| compound | symmetry | system | functional | remark | E_form [eV] |
|---|---|---|---|---|---|
| trigonal Sc3Si5 | P31m | neutral interstitial H (H_{i}), 24-atom cell, Sc-rich | HSE | doubtful: it includes the strain energy of another functional's geometry | 0.21 |